First-principles data

At the DFT-PBEsol level, KNbO3 (Pm-3m) (+1.5% biaxial strain in the (001) plane) shows an energy difference ΔE with respect to the unstrained lattice of 7.470 meV/atom and a mean in-plane stress σ<sub>∥</sub> (positive = tensile) of 6.419 GPa.
At the DFT-r2SCAN level, Zr3HfO8 (P4/mmm) (at 4.5 GPa) shows a lattice constant a of 3.573 Å, a unit cell dimension c of 10.11 Å, a density ρ of 7.466 g/cm^3, an average nearest-neighbor distance of 2.187 Å, a shortest Hf–neighbor distance in the first coordination shell of 2.182 Å and a maximum distance from Hf to its first-shell neighbors of 2.182 Å.
At the DFT (LDA) level, moschelite (HgI) (+0.75% uniaxial deformation along [100]) (remark: doubtful) shows a hole eff. mass (directional harmonic avg.) of 0.357 m₀.
According to HSE06@PBE, ordered Mg<sub>0.375</sub>Cd<sub>0.375</sub>Zn<sub>0.25</sub>O (Pmm2, No. 25) (+3% (001) biaxial strain) has a theoretical smallest valence-to-conduction band gap at the same k-point of 2.588 eV.
According to DFT-r2SCAN, Cu<sub>3</sub>NbSe<sub>2</sub>S<sub>2</sub> (Cmm2, No. 35) (-0.5% (001) biaxial strain) (remark: doubtful) has an effective mass of electrons of 1.13 m₀.
According to DFT-r2SCAN, ordered CoGe<sub>0.5</sub>Si<sub>0.5</sub> (P4/mmm, No. 123) (remark: doubtful: it includes the strain energy of another functional's geometry) has a formation enthalpy of -0.1 eV atom⁻¹.
At the AM05 level, K2MgSnF6 (Fm-3m) (at 5 GPa) shows a theoretical smallest valence-to-conduction band gap at the same k-point of 4.195 eV.
At the DFT-PBE level, cubic ScN (-2.4% uniaxial deformation along [110]) shows a density of states N(E) averaged over approximately E<sub>F</sub> ± 0.2 eV of 0.027 states/eV per atom.